Q: What does r²SCAN+D3(BJ) give for a neutral Te vacancy (site 4 of 5) in Sb6SeTe8 (Cm) (30-atom cell, from the pure elements)?
A: The formation enthalpy is 1.6 eV.

Task: estimate the DFT (PBE) result for LiSiNO (Pca21).
Answer: calculated lowest direct bandgap 5.417 eV

Q: What does DFT (PBE) give for the (110) CsCl-type ruthenium monosilicide surface (slab thickness = 16.6 Å)?
A: The work function is 4.9 eV.

Task: estimate the DFT (r2SCAN) result for a Cl dopant on a S site in Cd2SSe (R-3m) (with 25% chlorine) (remark: doubtful).
Answer: electronic DOS in a window of about ±0.4 eV centered on the Fermi energy 0.097 states/eV per atom

Task: estimate the AM05 result for the (101) surface of Zr2Si (dizirconium silicide) (I4/mcm) (slab thickness = 4.1 Å) (remark: doubtful: it includes the strain energy of another functional's geometry).
Answer: surface energy 2.2 J/m2

Task: estimate the DFT (LDA) result for a neutral Sc vacancy in ScInGaN3 (Imm2) (under -2.4% of biaxial strain in the (001) plane ({001} on the underlying tetragonal axes), 30-atom cell, from the pure elements) (remark: doubtful: it includes the strain energy of another functional's geometry).
Answer: formation enthalpy 10.1 eV

Q: What does WC give for RuCo3Si4 (R3) (remark: doubtful)?
A: The electronic DOS in a window of about ±0.4 eV centered on the Fermi energy is 0.523 states/eV per atom and the electron spin polarization in an energy window around E_F is -19.34 %.

Task: estimate the DFT (PBE) result for the (110) HfTi2N2O surface (I4mm) (slab thickness = 4.3 Å) (remark: doubtful: it includes the strain energy of another functional's geometry).
Answer: surface energy 1.1 J/m2